Calculated properties

With HSE06, we obtain for orthorhombic Zr-Cu-Ag-Sn compound Zr2Cu3AgSn4 (space group C222) a density of states within about 0.2 eV of the Fermi level of 0.294 states/eV per atom.